Simulation summary

At the GGA-PBEsol level, As1 Sc2 Te1 (space group No. 194) shows a formation energy of -1.41 eV per atom.
According to GGA-PBEsol, Ga3AlPSb3 (space group Cm) has a formation energy of -0.16 eV per atom.
At the r²SCAN level, Br1 Cl3 Fr6 H2 (space group No. 8) shows a formation energy of -1.48 eV per atom.
At the PET-OMAD-S (machine-learned potential) level, Zr2MgIn (space group Pmmm) shows a formation energy of -0.19 eV per atom.
According to MACE-MPA-0 (machine-learned potential), the Zr-Pd compound Zr$_{8}$Pd (space group No. 139) has a formation energy of -0.10 eV per atom.
At the GGA-PBEsol level, In6Al2P5As3 (space group Cm) shows a formation energy of -0.27 eV per atom.
At the MACE-MPA-0 (machine-learned potential) level, the V-Ta compound VTa (space group No. 129) shows a formation energy of 0.04 eV per atom.
At the PBEsol+D3(BJ) level, Be$_{2}$AuGaSe$_{4}$ (beryllium gold gallium selenide) (space group No. 121) shows a formation energy of -0.45 eV per atom.
At the MACE-MPA-0 (machine-learned potential) level, the Hf-Ti-Pt compound HfTi$_{2}$Pt$_{9}$ (space group No. 164) shows a formation energy of -0.93 eV per atom.
At the SCAN level, ordered Sc$_{0.5}$Al$_{0.5}$N (space group No. 10) (remark: doubtful: it includes the strain energy of another functional's geometry) shows a formation energy of -1.76 eV per atom.
At the HSE level, KLaBaF$_{6}$ (potassium lanthanum barium fluoride) (space group No. 143) shows a formation energy of -3.93 eV per atom.
At the SG4 level, Ag5Cu4 (space group I4/mmm) shows a formation energy of 0.09 eV per atom.
At the r²SCAN level, the Hf-Rh-Cu compound HfRh$_{2}$Cu (space group No. 225) shows a formation energy of -0.64 eV per atom.
At the r²SCAN level, the Mg-La-Pd compound Mg$_{2}$La$_{2}$Pd (space group No. 139) shows a formation energy of -0.35 eV per atom.
At the GGA-PBEsol level, Cl1 S1 Tb1 (space group No. 129) shows a formation energy of -2.06 eV per atom.
At the AM05 level, the Hf-Ti-Ga compound HfTi$_{2}$Ga$_{3}$ (space group No. 164) (remark: doubtful: it includes the strain energy of another functional's geometry) shows a formation energy of -0.35 eV per atom.
At the SCAN level, Heusler MgSnNi$_{2}$ shows a formation energy of -0.29 eV per atom.
According to PET-OMat-S (machine-learned potential), As1 C2 Si1 Ti4 (space group No. 187) has a formation energy of -0.86 eV per atom.
According to OFR2, Ge1 Ru3 Si2 Ti3 (space group No. 189) has a formation energy of -0.73 eV per atom.
At the r²SCAN level, the In-Pt-Al compound InPtAl$_{5}$ (space group No. 123) shows a formation energy of -0.26 eV per atom.
At the PET-OMAD-S (machine-learned potential) level, In2Te5 (space group I4/m) shows a formation energy of -0.20 eV per atom. As measured, In2Te5 (phase not stated) has a formation enthalpy of -175.3 kJ/mol (298.15 K).
According to N12, Sr2Sb2O5 (space group C2/m) has a formation energy of -1.90 eV per atom.
According to MACE-MPA-0 (machine-learned potential), Mg2 S3 Te1 Zn2 (space group No. 156) has a formation energy of -0.91 eV per atom.
At the PET-MAD-S 1.6+D3(BJ) (machine-learned potential) level, ordered Hg$_{0.2}$Mg$_{0.8}$S (space group No. 119) shows a formation energy of -1.43 eV per atom.
At the GGA-PBEsol level, BaP$_{4}$ (barium phosphide) (space group No. 14) shows a formation energy of -0.44 eV per atom.
According to r²SCAN, TaRu$_{2}$Si (tantalum ruthenium silicide) (space group No. 123) has a formation energy of -0.55 eV per atom.
According to GGA-PBEsol, C2 Ge1 Si4 Sn5 (space group No. 8) has a formation energy of 0.33 eV per atom.
At the r²SCAN level, AgRhS$_{2}$ (silver rhodium sulfide) (space group No. 164) shows a formation energy of -0.41 eV per atom.
At the r²SCAN+D3(BJ) level, La$_{2}$InGaO$_{6}$ (lanthanum indium gallium oxide) (space group No. 148) shows a formation energy of -2.90 eV per atom.
According to GGA-PBEsol, B2 Ba2 O6 Sr1 (space group No. 166) has a formation energy of -2.91 eV per atom.
According to WC, Au$_{2}$SnSb (gold tin antimonide) (space group No. 166) (remark: doubtful: it includes the strain energy of another functional's geometry) has a formation energy of -0.12 eV per atom.
At the GGA-PBEsol level, Mg5SSe3Te (space group R3m) shows a formation energy of -1.15 eV per atom.